{"compound": "BaScAuS3 (110) surface", "space_group": "Cmcm", "system": "3.8 Å film", "method": "HSE06", "theoretical smallest direct gap [eV]": 2.586}
{"compound": "Nb2Te3 (010) surface", "space_group": "P21/m", "system": "7.2 Å film", "method": "HSE12s", "theoretical band gap [eV]": 0.00}